Computed values

Task: estimate the r2SCAN result for the (0001) surface of β-Si3N4 in P63/m (7.3 Å film).
Answer: CBM depth below vacuum 3.7 eV
In experiments on Si3N4 (amorphous), the electron affinity is 2.1 eV.

Q: What does optB86b-vdW give for tantalum titanium niobium oxide (TaTi₂NbO₈) in Pmmm, orthorhombic (remark: doubtful: it includes the strain energy of another functional's geometry)?
A: The mixing energy relative to TaNb₃O₈ and TaTi₃O₈ in the Pmmm structure is -10.61 meV/atom.

Task: estimate the PBE result for PbGe2Si3C6 in P31m.
Answer: formation energy 0.3 eV per atom

Task: estimate the HSE06@PBE result for a nanosheet of In₂SeS in R3m, rhombohedral (3 monolayers).
Answer: calculated minimum direct energy gap 1.526 eV